DFT results

Sc6PtAs2 [P-62m] / r2SCAN / As 4p electron count per atom (filled states): 4.1 / mean energy of the filled arsenic 4p states measured from the Fermi level: -3.70 eV
La6CoIn2Ga [R-3] / r2SCAN / In 5s electron count per atom (filled states): 1.2 / mean energy of the filled indium 5s states measured from the Fermi level: -5.52 eV / In 5p electron count per atom (filled states): 2.1 / mean energy of the filled indium 5p states measured from the Fermi level: -1.52 eV / Ga 4s electron count per atom (filled states): 1.2 / mean energy of the filled gallium 4s states measured from the Fermi level: -5.85 eV